Calculated properties

## ScTaRu2Si2 in Pmn21, (100) surface, 8.0 Å film
r²SCAN+rVV10 results
density of states within about 0.2 eV of the Fermi level: 0.673 states/eV per atom

## rock-salt YSb(0 0 1) surface, 15.3-Å-thick slab
GGA-PBE results
density of states within about 0.2 eV of the Fermi level: 0.127 states/eV per atom

## ordered Hf$_{0.5}$Ti$_{0.5}$N(1 1 0) surface in P4/mmm, 8.8-Å-thick slab
BLYP results
density of states within about 0.2 eV of the Fermi level: 0.532 states/eV per atom

## Ca$_2$GaSn(0 1 0) surface in Amm2, 6.8-Å-thick slab
GGA-PBE results
density of states within about 0.2 eV of the Fermi level: 0.716 states/eV per atom